Calculated properties

Q: What does GGA-PBE give for Ga4N3As (space group No. 8)?
A: The density of states within about 0.2 eV of the Fermi energy is 0.084 states/eV per atom.

Q: What does r²SCAN give for Lu2AgGe2 (space group No. 127)?
A: The density of states within about 0.2 eV of the Fermi energy is 0.412 states/eV per atom.

Q: What does GGA-PBE give for GaCuSi (space group No. 129) (biaxial ε_∥ = -1.5%, (001) plane)?
A: The density of states within about 0.2 eV of the Fermi energy is 0.269 states/eV per atom and the direction-averaged in-plane stress σ_ip (positive for tension) is -0.992 GPa.

Task: estimate the TPSS result for IrPtMnCo2Al5 (space group No. 6).
Answer: density of states within about 0.2 eV of the Fermi energy 0.372 states/eV per atom, spin polarisation near the Fermi level -56.51 % and max. atomic spin moment m_s 1.107 μB

Q: What does LDA give for VSnPtSe6 (space group P3m1)?
A: The density of states within about 0.2 eV of the Fermi energy is 0.374 states/eV per atom, the spin polarisation near the Fermi level is 68.77 % and the max. atomic spin moment m_s is 1.312 μB.

Q: What does GGA-PBEsol give for Ga2Zn2Ba (space group No. 129)?
A: The density of states within about 0.2 eV of the Fermi energy is 0.476 states/eV per atom.

Task: estimate the PBE+D3(BJ) result for Sn2CuAu (space group No. 58) (biaxial ε_∥ = +1.5%, (100) plane).
Answer: density of states within about 0.2 eV of the Fermi energy 0.339 states/eV per atom, ΔE vs. the undeformed cell 4.813 meV/atom and direction-averaged in-plane stress σ_ip (positive for tension) 2.359 GPa

Task: estimate the GGA-PBE result for MoWN (space group No. 109) (under uniaxial strain of +2% in the [110] direction).
Answer: density of states within about 0.2 eV of the Fermi energy 0.603 states/eV per atom, ΔE vs. the undeformed cell 5.710 meV/atom and σ_uniaxial (tensile > 0) 7.595 GPa